First-principles data

r2SCAN on r2SCAN+rVV10 geometries predicts that one H2O molecule in Ta2O5 in the amorphous state (remark: not checked against measurements; a learned potential made the glass; for the intact gas, which may also react with the glass; in some cells a lower path may be missing, or the top is approximate, as no saddle converged, or the gas reacts beyond the saddle, or one of the path's saddles is unconfirmed, so the barrier may be too low) has a gas permeation barrier, taken as the maximum insertion energy along the easiest path through the glass with respect to the free gas (median of 5 supercells) of 1.20 eV and a diffusion energy barrier ΔE_diff (top of the easiest pathway through the glass, with the lowest-energy site as zero), median value for 5 cells of 2.02 eV. ωB97M-V//ωB97X-D3(BJ) predicts that the gas-phase electron-impact dissociative ionization e + GeF(NH2)3 → Ge(NH2)3⁺ + F + 2e (remark: not checked against measurements) has a thermodynamic threshold (T = 0 K) of 11.63 eV. r2SCAN+rVV10//rev-vdW-DF2 predicts that the reaction AlH2(acac)* → AlH(acac)* + H* on Ir(111) (acac: acetylacetonate) (remark: this method puts whole depositions too far uphill; a bond is so stretched that an adsorbate may be little more than its pieces) has a Δ_rE for separately adsorbed species of -0.01 eV. r2SCAN ΔSCF on r2SCAN+rVV10 geometries predicts that a Cl atom (bonded to Al; accepting an H bond from O; one of 3 alike) of intact adsorbed AlCl3 on amorphous SiO2 with 4.1 OH per nm² (coverage 0.69 per nm²) (remark: its lab check passed, but had no case like this; one small patch, and a learned potential made the glass; the surface is metastable, as it has a lower form) has a Cl 2p3/2 core-electron binding energy (CEBE) from the adsorbate-free substrate's vacuum level on a scale anchored to one measured line of 205.11 eV. scalar-relativistic CCSD(T) gives a single gas-phase pair of neutral Al and Cr atoms (lowest electronic state found, relative to the separate atoms) (remark: not checked against measurements) an interaction energy at a separation of 1.1 Å of 40.86 eV, an interaction energy at a separation of 1.5 Å of 8.086 eV, an interaction energy at a separation of 1.6 Å of 5.559 eV, an interaction energy at a separation of 1.8 Å of 2.269 eV, an interaction energy at a separation of 2 Å of 0.492 eV and an interaction energy at a separation of 2.2 Å of -0.587 eV. r2SCAN molecular dynamics predicts that one impact of a neutral 5 eV O atom on clean monoclinic HfO2(-111) surface (incident along the normal, on a line that passes 0.80 Å from O 1.2 Å below the top and 1.59 Å from Hf 1.2 Å below the top, slab at 0 K, depths below the host's highest atom, negative above it) (remark: the total energy wasn't well conserved; one trajectory, not a mean) has a lattice kinetic energy of the slab at time 1.2 fs of 0.00 eV, a lattice kinetic energy of the slab at time 9.2 fs of 0.00 eV, a lattice kinetic energy of the slab at time 17.1 fs of 0.01 eV, a lattice kinetic energy of the slab at time 24.8 fs of 0.03 eV, a lattice kinetic energy of the slab at time 32.8 fs of 0.15 eV and a lattice kinetic energy of the slab at time 40.7 fs of 1.33 eV. scalar-relativistic MP2 predicts that an isolated pair of neutral Be and Lu atoms (lowest electronic state found, relative to the separate atoms) (remark: not checked against measurements) has an interaction energy at a separation of 0.45 Å of 623.9 eV, an interaction energy at a separation of 0.5 Å of 453.7 eV, an interaction energy at a separation of 0.6 Å of 255.5 eV, an interaction energy at a separation of 0.7 Å of 153.9 eV, an interaction energy at a separation of 0.8 Å of 95.78 eV and an interaction energy at a separation of 0.9 Å of 60.29 eV. ωB97X-D3(BJ) predicts that gaseous GeMeF3 (name: trifluoro(methyl)germane) has an interatomic distance d(Ge-C) of 1.910 Å, a distance from central Ge to ligand F of 1.718 Å, a C–Ge–F angle of 113 deg, a θ_min(F–Ge–F) of 105 deg and a largest ∠F–Ge–F of 106 deg. DFT (LDA) predicts that perovskite SrTiO3 with 1 Zr for Ti in 4 formula units ((110) film clamped to the lattice of SrRuO3, space group P1, pseudocubic axes a ≤ b, single domain at 0 K and fixed strain) (remark: the same calculation in r2SCAN+rVV10 missed its lab check; a very soft mode makes the permittivity uncertain normal to the film; for one orientation of the dopants; the cell is polar, so this may be a frozen ferroelectric's response; omits the quantum motion that keeps real SrTiO3 non-polar) has an average static dielectric constant of 148, a total (electronic + ionic) out-of-plane dielectric constant of 173, a static relative permittivity along the a axis of 131, a b-axis static k value of 194 and a total (ionic + electronic) dielectric constant in the c direction of 121. ωB97M-V//ωB97X-D3(BJ) predicts that gaseous OsOCl4 (name: tetrachlorooxoosmium) (remark: not checked against measurements) has a vertical electron affinity (VEA) of 3.43 eV, an adiabatic electron affinity E_ea of 3.99 eV and a VDE of the anion of 4.42 eV. LAK ΔSCF on r2SCAN geometries predicts that a Ga atom (neighbours O at 1.88, 1.89, 1.95, 1.99 and 2.09 Å; nearest metal Zn at 3.08 Å; 2.48 Å from the defect) at interstitial H (charge +1; as a hydroxyl; nearest metals Ga at 2.4 Å, Ga at 2.5 Å, Zn at 2.7 Å, Ga at 3.0 Å and Ga at 3.1 Å) in amorphous InGaZnO4 (remark: not checked against measurements; a learned potential made the glass; without the cell's charged background, about 0.2 eV higher per unit of positive charge) has a Ga 2p core-level shift (CLS) from the mean Ga binding energy in the pristine film of 0.47 eV. transition-state theory on rev-vdW-DF2//r2SCAN+rVV10 predicts that the reaction AcOH → C2H3O2* + H* (by C-H scission; AcOH = acetic acid) on clean Mo(110) surface (1.12 nm² cell, gas at 10 Pa) (remark: this method missed its lab check on sticking probabilities; the adsorbed molecule has a nearly broken bond; with estimated vibrations) has a log10 of the surface reaction rate constant relative to the adsorbed state, k in s⁻¹, T = 250 °C of 7.5. DFT (r2SCAN) predicts that a Ga atom (bonded to 5 O; 3.06 Å from the defect) at interstitial H (charge -1; as a hydroxyl; nearest metals Ga at 2.4 Å, Ga at 2.7 Å, Ga at 2.8 Å, Ga at 2.9 Å and Ga at 3.1 Å) in Ga2O3 in the amorphous state (remark: such values missed their lab check; a learned potential made the glass; metals trap two of the electrons, and in HSE06 such forms are almost never as stable as charge +1) has a ⁷¹Ga C_Q of 11.2 MHz and an electric field gradient asymmetry parameter of 0.86. PBEsol ΔSCF on r2SCAN+rVV10 geometries gives an F atom (in F5Mo; bonded to Mo, and to Ti of the surface; F-Mo 1.99 Å, F-surface Ti 2.12 Å) of reacted MoF6 (split into F5MoO (with O from the slab, on Ti) and F (on Ti)) on hydroxylated anatase TiO2(001) slab with 4.7 terminally bound OH per nm² of surface (coverage 0.78 per nm²) (remark: its lab check passed, but had no case like this; the real surface's full reconstruction is left out; other products may be lower) a F 1s core-electron binding energy (CEBE) from the adsorbate-free substrate's vacuum level on a scale anchored to one measured line of 691.44 eV. DFT (PBEsol) predicts that a 6-atom W cluster on monolayer MoTe2 (unreacted with the surface) (remark: the same calculation in r2SCAN+rVV10 missed its lab check; rests on an intact structure that is metastable against reacting with the surface) has an energy of the heaped or upright form less the flat-lying form of -3.04 eV. scalar-relativistic Hartree-Fock predicts that a single gas-phase pair of neutral Sn and Bi atoms (lowest electronic state found, spin-unrestricted) (remark: unlike r2SCAN's) has a net number of unpaired electrons at 0.6 Å of 5 and a net number of unpaired electrons at 0.9 Å of 3.